## CsFe(SO4)2 in P-3, No. 147
r²SCAN+U results
ΔE to next VB (same spin): 0.00 eV

## Na2InO2F in Pmmn, No. 59
r²SCAN results
average Na Bader charge: 0.88 e
average In Bader charge: 1.87 e
average O Bader charge: -1.37 e
average F Bader charge: -0.89 e

## LaMnGe3 in I4mm, No. 107
r²SCAN results
4s-projected electron count per Ge site in the occupied bands: 1.5
centroid of the occupied Ge 4s PDOS (E_F = 0): -8.46 eV
4p-projected electron count per Ge site in the occupied bands: 2.7
centroid of the occupied Ge 4p PDOS (E_F = 0): -3.05 eV

## Ba2GaSnN in P21/m, No. 11
r²SCAN+rVV10 results
V/N: 29.0 Å³/atom